Computed values

Task: estimate the RPA+ on r2SCAN's orbitals result for Be_{i} diffusion in CSi (4H, charge state +2) (remark: this method missed its lab check).
Answer: migration barrier (within the (0 0 1) plane) 1.96 eV

Task: estimate the DFT-HSE06 result for B_{i} diffusion in tetragonal O2Ti in I41/amd (anatase, charge state +3).
Answer: migration barrier (in all three dimensions) 1.02 eV